First-principles data

Task: estimate the optB86b-vdW result for the (11-20) surface of NiAs-type BaO [P63/mmc] (15.0 Å film).
Answer: ionisation energy 2.36 eV
In the lab, BaO (Fm-3m) shows an ionisation energy of 5 eV (photoemission threshold).

Q: What does r2SCAN give for BiSF (11-20) [P6<sub>3</sub>mc] (6.0 Å film)?
A: The ionisation energy is 5.84 eV.